Calculated properties

r2SCAN shifted to the HSE06 gap gives Al2Ca3Ge3O12 garnet a refractive index extrapolated to infinite wavelength of 1.77, an ε_inf of 3.15, an index of refraction n for 589 nm light of 1.79, an Abbe value of 58, an energy at which direct absorption first reaches 1 per micrometre of 5.76 eV and a calculated onset energy in excess of the band gap E_g of 0.08 eV. Experiment gives it a refractive index of 1.796 (at 589 nm).
DFT-r2SCAN predicts that Pd3MnSr2As4 (space group P-4m2) has a Pd–As nearest-neighbor distance of 2.53 Å, a Mn–As nearest-neighbor distance of 2.61 Å and a Sr–As nearest-neighbor distance of 3.35 Å.
DFT-r2SCAN gives V3PdO9 (space group C2/c) a K/μ of 1.66, a P-wave velocity V_P of 4.36 km/s, a shear wave velocity of 2.52 km/s, an average sound speed v_avg of 2.80 km/s, a Debye temperature θ_D of 335 K and a theoretical minimum κ_L of 0.85 W/(m·K).
r2SCAN+rVV10 predicts that Ga2TeS2 (space group I41md) has a conduction-band effective mass parallel to the ab plane of 0.42 m_0 and an electron mass parallel to the c-axis of 0.44 m_0.
DFT-r2SCAN gives PtZrBa (space group P4/nmm) a Ba 5d contribution to N(E_F) in states per eV per Ba atom of 0.95, a Zr 4d contribution to N(E_F) in states per eV per Zr atom of 1.17 and a Pt 5d contribution to N(E_F) in states per eV per Pt atom of 0.16.
DFT-r2SCAN gives MoW2Ta6 (space group C2/m) a modulus of elasticity in shear of 76.7 GPa, an elastic modulus of 207 GPa, a Poisson's ratio of 0.35, a density of 16.6 g/cm³, a bulk modulus under hydrostatic loading of 230 GPa and an elastic anisotropy (universal index) of 0.08.
r2SCAN+rVV10 predicts that TiInBa2Se5 (space group Cmc21) has a stiffness matrix element C11 of 89.5 GPa, a stiffness matrix element C12 of 24.6 GPa, a stiffness matrix element C13 of 33.4 GPa, a stiffness matrix element C22 of 61.3 GPa, a stiffness matrix element C23 of 28.0 GPa and a stiffness matrix element C33 of 68.8 GPa.
DFT-r2SCAN gives K3Sb7O9S3 (space group P63) a modulus of elasticity in shear of 13.5 GPa, an elastic modulus of 35.0 GPa, a Poisson's ratio of 0.30, a density of 3.94 g/cm³, a bulk modulus under hydrostatic loading of 28.7 GPa and an elastic anisotropy (universal index) of 1.3.
r2SCAN+rVV10 predicts that C8H8CdN4S2 (space group C2/c) has a m*_DOS,h of 4.3 m_0, a valence band effective density of states N_v at 300 K of 2.3e+20 cm⁻³ and a valence-band separation E_v1 − E_v2 of 0.10 eV.
r2SCAN+U predicts that NpCa6O8 (space group Fm-3m) has a magnetic moment of 0.20 μB per atom.
DFT-r2SCAN predicts that Th2BeSrN4 (space group Cmcm) has an EFG V_zz (Sr) of -3.05 ×10²¹ V/m², an asymmetry parameter η of the Sr EFG tensor of 0.37, a magnitude of the Sr quadrupole coupling constant of 22.5 MHz, a Sr NQR frequency ν_NQR (highest line) of 3.71 MHz, an EFG V_zz (Be) of -1.11 ×10²¹ V/m² and an asymmetry parameter η of the Be EFG tensor of 0.23.
r2SCAN shifted to the HSE06 gap predicts that Ti5La4Ca2O18 (space group R-3m) has an energy at which direct absorption first reaches 1 per micrometre of 4.10 eV, a calculated onset energy in excess of the band gap E_g of 0.22 eV, an energy at which direct absorption first reaches 10 per micrometre of 4.52 eV, an absorption coefficient at 589 nm from direct transitions of 0.00 per μm and an ideal solar conversion efficiency of a 0.5 micron thick PV cell without phonon-assisted absorption of 0.0 %.
r2SCAN+rVV10 gives stannite-type CdCu2SiTe4 a normalized first moment of the occupied Te 5s projected density of states about the VBM of -11.78 eV, a number of electrons in occupied 5p states per Te atom of 4.6 and a normalized first moment of the occupied Te 5p projected density of states about the VBM of -3.31 eV.
DFT-r2SCAN predicts that ZrPdP (space group Pnma) has an EFG V_zz (Zr) of 1.33 ×10²¹ V/m², an asymmetry parameter η of the Zr EFG tensor of 0.88, a magnitude of the Zr quadrupole coupling constant of 5.68 MHz, a Zr NQR frequency ν_NQR (highest line) of 1.53 MHz, an EFG V_zz (P) of 4.58 ×10²¹ V/m² and an asymmetry parameter η of the P EFG tensor of 0.31.
DFT-r2SCAN predicts that Rb3PbHg2F9 (space group P-3m1) has a valence-band separation E_v1 − E_v2 of 1.54 eV.
DFT-r2SCAN predicts that IrRuZrMg (space group F-43m) has a bare conduction-electron plasma energy E_p of 5.61 eV, a lowest plasmon energy of 13.07 eV, a localised surface plasmon Q factor (−ε_1/ε_2) for 633 nm light of 0.38, an opaque-surface solar absorptance α_sol of 43 %, a visible light transmittance of a 10 nm film of 38 % and an average interband contribution to Im(ε) in the 800–2500 nm range of 27.